DFT results

We ran r²SCAN on Ba2VN3 [Cmce] and found that its crystal elongation from the Wulff construction is 1.26, its Wulff shape flatness is 1.52, its fractional area of the dominant set of symmetry-equivalent faces on the Wulff polyhedron is 46 %, its mean surface energy of the equilibrium morphology is 0.72 J m⁻², its formation energy of a 5-nanometer particle is -1.177 eV/atom and its Wulff shape sphericity Ψ is 0.819.
We ran HSE on LiGeSbTe3 [Cm] and found that its calculated band gap E_g is 0.21 eV.
When G-phase Ta6Co16Si7 is calculated with r²SCAN, the bulk modulus K is 244 GPa.
We ran r²SCAN on a (0001) slab of pyrophanite (manganese metatitanate) [R-3] and found that its H adsorption energy (r2SCAN) is 1.06 eV, its E_ads of CH3 (r2SCAN) is 0.94 eV and its atomic hydrogen adsorption energy minus CH3 adsorption energy from the r²SCAN meta-GGA is 0.11 eV.
When Cu_Mg in MgBeSn2As4 [I-4] is calculated with the study of a defect (r²SCAN+rVV10, against HSE06's band edges), the energy of formation of the defect with the Fermi energy at the gap centre, in the growth limit that favours it is 0.19 eV and the defect formation energy at mid-gap on the lowest-energy site under the most favorable growth conditions is 0.19 eV.
When HfTeSe4 [P2/m] is calculated with r²SCAN+D4, the layer exfoliation energy is 14.2 meV/Å².
We ran r²SCAN with spin-orbit coupling on La17YBi6O36 [P1] and found that its r²SCAN spin-splitting energy ΔE at the VBM is 0.000 meV, its r²SCAN linear spin-splitting constant α_VBM is 0.03 eV Å, its relative weight of the Rashba component in the r2SCAN valence-band-edge spin texture is 0.00 %, its CBM spin splitting (r2SCAN) is 0.000 meV and its coefficient of the k-linear term in the conduction-band-edge spin splitting calculated with r2SCAN is 0.03 eV Å.
When BaZrN2 [P4/nmm] is calculated with r²SCAN, the scattering efficiency S of the strongest band at Raman shifts above 50 cm⁻¹ is 837.1 10⁻⁹ per cm and steradian, the total Raman scattering efficiency above 50 cm⁻¹ (excluding LO modes) is 2889.6 10⁻⁹ per cm and steradian, the integrated intensity of the strongest Raman mode normalized to the total spectral area is 29 % and the frequency of the highest optical mode at q = 0 neglecting LO–TO splitting is 713 cm-1.
When Sr3Ga2As4 [C2/c] is calculated with LDA, the total magnetic moment per atom is 0.00 μB per atom.
When CaSiTeO6 [P312] is calculated with r²SCAN, the calculated band gap E_g is 4.29 eV.
We ran r²SCAN on Ti3Co5 [Cmmm] and found that its shear modulus of elasticity is 81 GPa and its elastic modulus is 210 GPa.
We ran HSE on Hf2ZrN4 [Cmcm] and found that its calculated smallest direct band-gap energy E_g,dir is 1.01 eV, its calculated E_g^SOC is 0.75 eV, its volumetric mass density is 10.03 g cm⁻³ and its E_compound − E_competing phases is 7 meV atom⁻¹.
When MgNi4O5(O2)2 [P2/c] is calculated with r²SCAN, the volumetric mass density is 3.93 g cm⁻³, the E_compound − E_competing phases is 272 meV atom⁻¹ and the atomisation energy per atom is 4.22 eV/atom.
We ran r²SCAN on interstitial H in ZrAl4C4 [P-3m1] and found that its H binding energy (one added atom) is -0.03 eV, its volume change on inserting one H atom is 1.6 Å³ and its change in total magnetic moment of the cell on adding one H atom is 0.00 μ_B.
When SrZnSiS4 [Ama2] is calculated with HSE, the calculated smallest direct band-gap energy E_g,dir is 4.10 eV, the calculated E_g^SOC is 4.10 eV, the volumetric mass density is 3.15 g cm⁻³ and the E_compound − E_competing phases is -10 meV atom⁻¹.
When Mo2As3P [Cm] is calculated with r²SCAN, the calculated band gap E_g is 0.00 eV.